Simulation summary

DFT (r2SCAN) gives GaAl3 in Pm-3m an elongation of the equilibrium morphology of 1, a flatness of the Wulff construction of 1, a largest {hkl} Wulff area fraction of 59 %, a mean surface energy of the equilibrium morphology of 0.803 J/m2, a formation energy of a 5 nm nanoparticle of 0.160 eV per atom and a sphericity Ψ of the equilibrium particle shape of 0.95. r2SCAN, against HSE06's band edges gives Cu incorporated on the Bi sublattice in sillenite-type Bi<sub>12</sub>SiO<sub>20</sub> an acceptor level position above E<sub>v</sub> of 0.95 eV and a deepest defect level measured from the nearest band edge of 1.47 eV. DFT (r2SCAN) gives Pr3Pd4Ge4 in Immm a bulk elastic modulus of 108 GPa. r2SCAN+rVV10 predicts that α-LiBi has an E<sub>f</sub> of -0.41 eV per atom. r2SCAN+rVV10 gives the (10-11) surface plane of Sc<sub>2</sub>InSe in P6<sub>3</sub>/mmc a surface energy γ of 1.03 J/m2. r2SCAN+rVV10 gives TaFe<sub>2</sub>B<sub>2</sub> in I4/mmm an atomic volume of 9.9 Å³/atom. DFT (r2SCAN) predicts that Na<sub>2</sub>UW<sub>2</sub>O<sub>10</sub> in P-1 has an elongation of the equilibrium morphology of 1.037, a flatness of the Wulff construction of 1.43, a largest {hkl} Wulff area fraction of 26 %, a mean surface energy of the equilibrium morphology of 0.47 J/m2, a formation energy of a 5 nm nanoparticle of -2.559 eV per atom and a sphericity Ψ of the equilibrium particle shape of 0.90. DFT (r2SCAN) gives RuRh in Pmma an average energy of a set of vacancies of 1.87 eV.